DFT results

CdZn5O6 (P31m), neutral Cd-on-Zn antisite (site 1 of 2), 36-atom cell, from the pure elements by GGA-PBEsol → formation energy E_f 1.33 eV
Zr3Se2(100) slab (I4/mmm, no. 139), 3.7 Å thick layer by r²SCAN+SOC → work function 3.37 eV